First-principles data

Al4CO4 (Cmc21) / HSE06@PBE / calculated band gap: 5.14 eV
Sn4Cd3PbSe2Te6 (#6) / hybrid DFT (HSE06) / calculated band gap: 0.00 eV
silicon(IV) sulfide (#12) / r²SCAN+rVV10 / calculated band gap: 1.31 eV
W3S2Se2Te2 (#156), (0001) in-plane biaxial strain of -1% / HSE06+D3(BJ) / volume: 19.7 Å³/atom
Ba3ZnP2O (#123), P = 3 GPa / evGW@r²SCAN / calculated band gap: 1.39 eV
Zr3Br2Cl4 (P3m1) / BEEF-vdW / formation energy: -1.63 eV/atom
BiS2 (C2/m) / rev-vdW-DF2 / shear modulus (Hill average): 9.41 GPa / Young's modulus (Hill average): 24.84 GPa / Poisson's ratio (Hill average): 0.320
Hf5TaAg2 (#115), uniaxial [001] strain of +2.4% / r²SCAN+SOC / density of states within about 0.2 eV of the Fermi level: 0.873 states/eV per atom
Ni7Sn (#187), (0001) in-plane biaxial strain of -2.4% / DFT (r2SCAN) / lattice constant a: 4.971 Å / lattice constant c: 4.223 Å / density: 9.730 g/cm³ / mean distance to the nearest neighbour: 2.438 Å / shortest distance from Sn to its first shell of neighbours: 2.486 Å / longest distance from Sn to its first shell of neighbours: 2.590 Å
Y2SSe2 (#160) / r²SCAN+D3(BJ) / calculated band gap: 2.40 eV
Cu2C2N2SeS (Pm) / PET-MAD-S 1.6 (machine-learned potential) / volume: 18.1 Å³/atom
Sc4FeSeS2 (#10) / SevenNet-l3i5 (machine-learned potential) / volume: 18.8 Å³/atom
Cu4ScInAl2S4Se4 (#5), (100) in-plane biaxial strain of -2% / DFT (r2SCAN) / volume: 20.8 Å³/atom
ordered Ga0.5In0.5P0.75As0.25 (#9) / evGW@r²SCAN / calculated band gap: 1.49 eV
uranium nitride chloride (#129) / optB86b-vdW+U+SOC / net magnetic moment: 0.49 μB/atom
MgHf2O5 (#63) / TM / calculated smallest direct gap: 4.723 eV
CaRuO4 (#141) / DFT (PBEsol) (remark: doubtful) / mean electron effective mass: 2.85 m_e
Cr3Fe2Pt (P3m1) / SCAN (remark: doubtful) / density of states within about 0.2 eV of the Fermi level: 0.857 states/eV per atom / spin polarisation near the Fermi level: -8.40 % / largest spin moment on one atom: 3.074 μB
HfMnCoSn (#216) / BEEF-vdW (remark: without LO-TO splitting) / highest zone-center phonon frequency: 240 cm-1
AuHO (P-1) / rev-vdW-DF2 / volume: 14.4 Å³/atom
Li2MgCl2Br2 (#65) / DFT-LDA / mean electron effective mass: 0.31 m_e
ordered PtSn0.5Si0.5 (#11) / DFT-LDA (remark: doubtful: it includes the strain energy of another functional's geometry) / formation energy: -0.56 eV/atom
LuSc5Se4O4 (#2) / DFT (PBEsol) / formation energy: -2.41 eV/atom
YRh2GaSi (#129) / DFT (PBEsol) / density of states within about 0.2 eV of the Fermi level: 0.629 states/eV per atom / shear modulus (Hill average): 44.68 GPa / Young's modulus (Hill average): 122.5 GPa / elastic constant C11: 198.5 GPa / elastic constant C12: 138.4 GPa / elastic constant C13: 136.5 GPa
Ni6BBi2 (Fm-3m) / PET-OMat-S (machine-learned potential) / volume: 13.3 Å³/atom
LuNb2Al4 (I4/mmm), +3% biaxial strain in the (001) plane / PET-MAD-S 1.6 (machine-learned potential) / volume: 18.7 Å³/atom
caesium arsenate (#44) / HSE06+BSE / binding energy of the lowest direct exciton: 1.080 eV / refractive index at 589 nm with excitons: 1.760
PtPd2Tl (#123) / optB88-vdW / bulk modulus: 143 GPa
CrFe5Ni (R3m) / DFT (PBEsol) / density: 8.949 g/cm³ / mean distance to the nearest neighbour: 2.426 Å / lattice constant a: 2.438 Å / lattice constant c: 42.17 Å / mean distance from the Cr site to its 12 nearest neighbours: 2.455 Å
Ir2NiCuAl6 (#38) / DFT (r2SCAN) / lattice constant a: 4.407 Å / lattice constant b: 4.408 Å / lattice constant c: 13.92 Å / density: 8.211 g/cm³ / mean distance to the nearest neighbour: 2.546 Å / shortest distance from Ni to its first shell of neighbours: 2.502 Å
K5AgO2Se (#123), with the lattice vectors of K5AgO2Po / HISS / elastic constant C13: 11.72 GPa / elastic constant C33: 43.03 GPa / elastic constant C44: 8.54 GPa / Poisson's ratio (Hill average): 0.259 / longitudinal speed of sound in a polycrystal: 3.621 km/s / transverse speed of sound in a polycrystal: 2.065 km/s
Ge2Bi2Te5 (#1), P1 configuration, 61% heteroatomic pairs / PET-OMat-S (machine-learned potential) / volume: 34.0 Å³/atom